Calculated properties

With ωB97M-V//r2SCAN+rVV10, we obtain for Si$_{2}$Cl$_{6}$ on the bare GaN(10-10) surface (coverage 1.01 per nm², reacted: split into Si2Cl4 (on Ga and N) and 2 × Cl (on Ga), 2 Si-Cl bonds opened) (remark: not checked against measurements; other products may be lower) a ΔE$_{ads}$, reactive, from the gas phase (exothermic < 0) of -5.55 eV. With HSE06//r2SCAN+rVV10, we obtain for I/Si(100), coverage 13.5 I nm⁻², adsorbed on the clean p(2×2) buckled-dimer reconstruction (surface area of 1.18 nm² per cell) (remark: a rebuilt layer, which a real surface needn't reach; r2SCAN+rVV10 missed its lab check on level shifts) a shift of the vacuum level from the unmodified surface, relative to the potential deep in the slab of 0.72 eV. Calculations on Be on Al's site in ScAl7N8 (Cm) (an ordered alloy, on the 2a site with 4 N neighbours at a mean 1.91 Å) with DD-RSH-CAM yield a Be displacement from the ideal lattice site, charge state +1 of 0.64 Å. Calculations on the complex formed by Y at the Hf position and a missing O atom in monoclinic HfO$_{2}$ (P2$_{1}$/c) (O site in a shell of 3 Hf, mean radius 2.08 Å, charge states +1 and 0 with net moments of 0 μB and 1 μB respectively, the 0 state being metastable) with hybrid DFT (HSE06) (remark: such values missed their lab check) yield a structural relaxation energy of the q = +1 state from the atomic positions of the q = 0 state of 1.29 eV, a Huang–Rhys S of the final charge state +1 after a vertical transition at the geometry of charge state 0 of 41, an effective vibrational quantum ħΩ at charge +1 along the generalized coordinate Q between charge states +1 and 0 of 27 meV, a structural relaxation energy of the q = 0 state from the atomic positions of the q = +1 state of 1.31 eV, a Huang–Rhys S of the final charge state 0 after a vertical transition at the geometry of charge state +1 of 40 and an effective vibrational quantum ħΩ at charge 0 along the generalized coordinate Q between charge states +1 and 0 of 28 meV. With hybrid DFT (HSE06), we obtain for V_O near the a-La$_{2}$O$_{3}$/a-SiO$_{2}$ interface (4.0 Å from interface 2 on the amorphous La$_{2}$O$_{3}$ side, bonded to 4 La atoms, E$_{F}$ at the valence-band top of amorphous La$_{2}$O$_{3}$, relative to molecular O$_{2}$) (remark: one site in one model; not converged with the cell's size; not checked against measurements) an E$_{form}$(q = +1) of 2.61 eV and an E$_{form}$(q = -2) of 15.28 eV. With LC-ωPBE, we obtain for a C dangling bond on a C adatom above a subsurface second-layer C, back-bonded to three Si, near the interface of SiO$_{2}$ with the polar (0001) and (000-1) faces of 4H-SiC (0.5 Å into the amorphous SiO2 from interface 1, the Si face, (0001), of 4H-SiC against SiO2, total charge 0, reaction: among the atoms of C• + H2O, a step that breaks Si-C and O-H and forms C-H) (remark: one path at one site in one model; the start is hardly a minimum; not checked against measurements) a reaction energy, ΔE of -3.47 eV. Calculations on an O atom (neighbours Zn at 1.88 Å (which has 4 O), In at 2.10 Å (5 O), In at 2.13 Å (5 O)) in a-In-Zn-O (cation ratio In:Zn = 1:2) (pristine structure from quench run 4, 1 eV line broadening, absolute energy scale set by the measured peak of ZnO) with LAK with a full core hole on r2SCAN geometries (remark: not checked against measurements; a learned potential made the glass) yield an O K-edge σ$_{abs}$ at peak 1 of 2 of 1.10 Mb and an O K-edge absorption cross section at the 2nd of 2 peaks of 0.61 Mb. With r2SCAN+rVV10//rev-vdW-DF2, we obtain for the reaction Al(CH3CH(CH2)CH3)2(CH3O)* → Al(CH3CH(CH2)CH3)2* + CH3O* on Al-terminated D023-ZrAl3(110) (remark: the same calculation in rev-vdW-DF2 missed its lab check) a forward activation barrier from the adsorbed reactant of 0.83 eV and an E$_{a}$,app (from the gas-phase reactant) of -1.58 eV. Calculations on a suspended (111)-oriented film, 0.76 nm in thickness, of CoSi (P2$_{1}$3) (12 atomic layers, inequivalent faces, top face Co-terminated and cut 0.71 Å above the next Si layer, with an ordered O overlayer of 3 atoms/nm² on the top face) with PBEsol on rescaled r2SCAN geometries (remark: this method missed its lab check on elements' work functions) yield an average work function of the top and bottom surfaces of 5.04 eV. With DFT (r2SCAN), we obtain for GaN (P63mc) with Hf on 1.39% of the Ga sites (6.1×10²⁰ cm⁻³) (periodic array of neutral dopants, at the undoped r2SCAN lattice, no spin-orbit coupling) (remark: not checked against measurements) an ε$_{F}$ − ε$_{c}$ of 0.952 eV. With PBEsol ΔSCF on r2SCAN+rVV10 geometries, we obtain for a C atom (bonded to 2 H, N and C; C-N 1.45 Å, C-C 1.53 Å; one of 2 alike) of intact adsorbed SiH2(NEt2)2 on a-InGaZnO$_{4}$ with OH coverage of 6.9 nm⁻² (areal coverage of 0.43 per square nanometer) (remark: its lab check passed, but had no case like this; one small patch, and a learned potential made the glass; the surface is metastable, as it has a lower form; at best metastable, as a reacted form is lower; a bond of the surface opens) a C 1s binding energy (referenced to the vacuum level of the adsorbate-free surface, calibrated to one measured line) of 290.23 eV. Calculations on a single Zn adatom on monolayer 1T-PtSe2 (unreacted with the surface) with DFT (PBEsol) (remark: the same calculation in r2SCAN+rVV10 missed its lab check) yield a single-atom adsorption strength relative to the gas-phase atom (higher = more strongly bound) of 0.37 eV. Calculations on the complex formed by Nb at the Sn position and Zn at the Sn position in rutile SnO$_{2}$ (lowest formation energy configuration for each q) with hybrid DFT (HSE06) (remark: the supercell may bias an open shell's anisotropy; not checked against measurements) yield a formation energy relative to the unstrained crystal at -1.5% hydrostatic volume strain, defect charge 0 of 4 meV, a formation energy relative to the unstrained crystal at +1.5% hydrostatic volume strain, defect charge 0 of -12 meV, an E$_{form}$(ε$_{biax}$ = -2%) − E$_{form}$(ε$_{biax}$ = 0), (001) plane, q = 0 of 60 meV, an E$_{form}$(ε$_{biax}$ = +2%) − E$_{form}$(ε$_{biax}$ = 0), (001) plane, q = 0 of -94 meV, a formation enthalpy change of the defect in charge state 0 with uniaxial loading along [100] to -1% strain, preferred orientation of 6 meV and a formation enthalpy change of the defect in charge state 0 with uniaxial loading along [100] to +1% strain, preferred orientation of -9 meV. With RPBE//rev-vdW-DF2, we obtain for the Rh(211) surface step H$_{2}$O(a) → OH(a) + H(a) (1.7 MeCp/nm² preadsorbed) (in-plane cell area 1.78 nm²) (remark: the layer has a lower arrangement that the search missed; counts from the reactant's rearranged layer; the clean surface's cell may differ in width) an E$_{TS}$(covered) − E$_{TS}$(clean), both relative to the gas phase of 0.12 eV. With DFT (r2SCAN), we obtain for C interstitial near the amorphous HfO$_{2}$/amorphous In$_{3}$GaZn$_{2}$O$_{8}$ interface (0.9 Å into the amorphous In3GaZn2O8 from interface 2, bonded to 3 O at charge +4, bonded to 1 In + 2 O at charge +2) (remark: one site in one model; shallow levels aren't counted; includes a wider rearrangement of the stack; its depth differs with its charge) a stable charge q between the valence and conduction band edges of a-In$_{3}$GaZn$_{2}$O$_{8}$ of 4 e. Calculations on P replacing one Si atom near the interface of the HfO$_{2}$/Si(001) stack after H addition (interface 1 (HfO$_{2}$ on the upper Si(001) face), 0.4 Å into the Si) with HISS (remark: one site in one model; a metastable level in HSE06; the passivant doesn't stay bonded at the defect; includes a wider rearrangement of the stack; the same calculation in HSE06 missed its lab check) yield an ε(+2/+1) − E$_{VBM}$, Si of 1.41 eV. Calculations on the complex formed by Ga at the Al position and Ga at the Al position in α-Al$_{2}$O$_{3}$ (R-3c) (charge +1, spin 1/2, about C1 symmetry, nucleus: Al with 6 O at 1.84 to 1.96 Å, 1.91 Å from the atom with the most spin) with PBEsol on HSE06 geometries yield an e²qQ/h of ²⁷Al of -2.13 MHz and a site spin magnetisation (Voronoi-cell integration) of -0.003 electrons. Calculations on a Ru atom (in HORu; bonded to O, and to O of the surface) of the adsorbed product of the step O-Ru(C5H5)* + H2O + H2O → O-Ru(OH)* + CpH + H2O (earlier: RuCp2 binds at O-H and loses Cp as CpH) on OH-terminated α-cristobalite SiO$_{2}$(101) bearing 4.9 single Si–OH groups per square nanometer (areal coverage of 0.61 per square nanometer) with HSE06 ΔSCF on r2SCAN+rVV10 geometries (remark: not checked against measurements; the product may have lower forms; less sure, as electrons probably drifted into a level that the hole pulls down; about the mean of a spin-split line; functionals disagree widely; less sure for a transition metal in a compound) yield a core-level Ru 3d5/2 binding-energy shift (relative to Ru bonded to 10 C in gaseous RuCp2) of 3.02 eV. Calculations on a W atom (in F5W; bonded to 5 F, and to Ir of the surface) of the adsorbed product of the step WF6 → WF5* + F* on pristine Ir(111) (areal coverage of 0.98 per square nanometer) with r2SCAN ΔSCF on r2SCAN+rVV10 geometries (remark: its lab check passed, but had no case like this; its calibration, in a metal, may not carry over; the product may have lower forms; less sure for a transition metal in a compound) yield a W 4f7/2 binding energy (referenced to the Fermi level, calibrated to one measured line) of 34.24 eV. Calculations on a Ga atom (bonded to 4 O; 3.95 Å from the defect) at an O vacancy (charge +2; the missing O was bonded to 1 In and 2 Ga; nearest metals Ga at 1.7 Å, Ga at 2.3 Å, In at 2.5 Å, Ga at 3.0 Å and Ga at 3.2 Å) in a-In-Ga-O (cation ratio In:Ga = 1:5) with LAK on r2SCAN geometries (remark: such values missed their lab check; a learned potential made the glass) yield a ⁷¹Ga quadrupole coupling C_Q (eQV_zz/h) of 9.2 MHz. With DFT (r2SCAN), we obtain for a Zn atom (bonded to 4 O; 3.68 Å from the defect) at interstitial H (charge -1; as H on metal; nearest metals Zn at 1.6 Å, Zn at 1.8 Å, Zn at 2.2 Å, Zn at 3.3 Å and Zn at 3.3 Å) in amorphous In-Zn oxide (In:Zn = 1:5) (remark: such values missed their lab check; a learned potential made the glass; usually not the lowest form at this charge; includes a lasting rearrangement of the glass) a nuclear quadrupole coupling constant C_Q of ⁶⁷Zn of 24.3 MHz and a quadrupolar asymmetry of 0.31. With G0W0@ωB97X-D3(BJ)//ωB97X-D3(BJ), we obtain for gaseous GaCl(NEtMe) (name: chloro(ethylmethylamido)gallium) (remark: not checked against measurements) a binding energy of occupied level 1 counted down from the HOMO, degenerate levels counted once of 8.4 eV, a binding energy of occupied level 2 counted down from the HOMO, degenerate levels counted once of 8.7 eV, a binding energy of occupied level 3 counted down from the HOMO, degenerate levels counted once of 11.4 eV, a binding energy of occupied level 4 counted down from the HOMO, degenerate levels counted once of 11.5 eV, a binding energy of occupied level 5 counted down from the HOMO, degenerate levels counted once of 11.7 eV and a binding energy of occupied level 6 counted down from the HOMO, degenerate levels counted once of 12.2 eV. Calculations on the etch step (*Ge)GeCl3 + Cl(g) → *Ge• + GeCl4(g) (Cl• breaking the last Ge-Ge back bond) on Ge(111):H with one H per top Ge (surface area of 1.25 nm² per cell) with r2SCAN+rVV10 (remark: its electronic state is in doubt; the saddle covers only a later part of the step) yield a ZPE correction to E$_{a}$, referenced to the start of the path of -0.01 eV. With hybrid DFT (HSE06), we obtain for H interstitial near the amorphous HfO$_{2}$/amorphous In$_{2}$O$_{3}$ interface (on the a-In$_{2}$O$_{3}$ side, 3.2 Å from interface 1, bonds: 1 O at charge +1, 1 In at charge -1) (remark: one site in one model) a net spin moment of the cell at charge -1 of 0.00 μB, a d$_{min}$ of the H atom (bond to In, q = -1) of 1.765 Å and a Q(H) from IAO analysis, charge state -1 of -0.16 e. With rev-vdW-DF2, we obtain for the loss of one I atom from adsorbed MoI$_{4}$ to the Mo(110) surface, leaving MoI$_{3}$* and I*, at a boron precoverage of 23.2 atoms per nm² (in-plane cell area 1.12 nm²) (remark: the saddle is mainly another motion than the bond's breaking) a TS Mo···I distance (bond cleavage) of 2.91 Å, a ν‡ (magnitude of the imaginary frequency, fixed slab) of 18 cm-1, a q$_{Bader}$(ads) at the TS of 0.37 e and a ZPE correction to the forward barrier of 0.00 eV. Calculations on Ir at the Al position in 2H-AlN (M$_{tot}$ = 2 μ_B at q = 0, M$_{tot}$ = 3 μ_B at q = -1) with DFT (r2SCAN) (remark: such barriers missed their lab check, and real ones can be far lower) yield a height of the crossing point above the initial-state minimum in the configuration coordinate diagram, electron capture at q = 0 of 0.46 eV, a Marcus barrier for electron capture in charge state 0 of 0.48 eV and a Marcus barrier height for hole trapping at the defect with charge -1 of 0.86 eV. Calculations on the gas-phase reaction CpRu(CO)₂Et + HBr → Ru(C$_{2}$H$_{5}$)Br(CO)$_{2}$ + cyclopentadiene with ωB97X-D3(BJ) yield a distance between the Ru and C atoms of the reacting bond in the first reactant of 2.25 Å, a MBO of the reacting Ru–C bond in reactant 1 of 1.82, a Hirshfeld charge of Ru in the first reactant of 0.33 e, a d(H–Br) of the reacting bond in the second reactant of 1.42 Å and a MBO of the reacting H–Br bond in reactant 2 of 0.99. With PBEsol with a finer k-mesh on r2SCAN+rVV10 geometries, we obtain for a shorted capacitor of polar (Pca21) HfO2 (001) between RhAl(110) electrodes (8 cation planes thick, CsCl-type RhAl strained to fit the film, abrupt single-domain model, polarization counted from cubic fluorite) (remark: the same calculation in r2SCAN+rVV10 missed its lab check; includes any change in the interface's bonding) a change in electron Schottky barrier height on polarization reversal (P away from minus toward the electrode) of -0.56 eV. Calculations on GeTe (R3m) (polar rhombohedral structure, in shear on (0001) along [-12-10], other stresses relaxed) with DFT (r2SCAN) yield a strain normal to the shear plane at 1.4% shear strain of 0.0 %, a strain normal to the shear plane at 3.5% shear strain of 0.2 %, a strain normal to the shear plane at 4.4% shear strain of 0.2 %, a strain normal to the shear plane at 5.2% shear strain of 0.2 % and a strain normal to the shear plane at 5.7% shear strain of -0.2 %. With RPBE-D3//r2SCAN+rVV10, we obtain for EtSH adsorbed on fluorinated hexagonal La2O3(0001), with 15.0 F per nm² (coverage 0.83 per nm², intact) (remark: not checked against measurements; one of several forms of this termination; the surface is metastable, as it has a lower form) an E$_{ad}$ (negative values indicate attraction to the surface) of -0.62 eV. Calculations on the complex formed by Ca at the Ga position and Ti at the Ga position in monoclinic Ga$_{2}$O$_{3}$ (lowest formation energy configuration for each q) with HSEsol (remark: not checked against measurements) yield an Ω$_{rel}$ at q = 0 of 12.8 Å³, a slope of the defect formation energy versus biaxial strain in the (001) plane (tensile positive) for charge state 0 of -241 meV/% and a strain derivative of the defect formation energy under uniaxial tension along [100], charge state 0 of -53 meV/%. With hybrid DFT (HSE06), we obtain for a normal As-As bond close to the interface between Al$_{2}$O$_{3}$ and the As-terminated GaAs(001) surface (1.0 Å into the GaAs from interface 1, the upper As-terminated (001) face of GaAs against Al2O3, total charge 0, reaction: As-As + NH3 → As-NH2 + H-As) (remark: one path at one site in one model; not checked against measurements) an energy change from the isolated neutral site and gaseous NH$_{3}$ to the initial state of -0.55 eV and a transition-state energy relative to the isolated neutral site and gas-phase NH$_{3}$ of 1.60 eV.